Computed values

TiVO4 [Pca2_1, #29], vanadium-site chromium, 25% Cr doping by GGA-PBEsol -> calculated energy separation between the highest filled and lowest empty states 0.000 eV
WCl4 [C2/m, #12], chlorine-site tellurium (site 1 of 3), 1 in every 24 substituted by PBE0-1/3 -> calculated energy separation between the highest filled and lowest empty states 2.202 eV, total spin magnetic moment of the cell 1 Bohr magnetons, highest spin moment of any atom 0.479 Bohr magnetons